DFT results

Formula  Symmetry  Functional  Result
YIr12B6  R-3m, no. 166  DFT-r2SCAN  average QTAIM atomic volume of Y 15.8 Å³; average QTAIM atomic volume of Ir 15.8 Å³; average QTAIM atomic volume of B 6.5 Å³
Pd2SnBi  Pmmn, no. 59  DFT-r2SCAN  average QTAIM atomic volume of Pd 19.7 Å³; average QTAIM atomic volume of Sn 20.6 Å³; average QTAIM atomic volume of Bi 25.4 Å³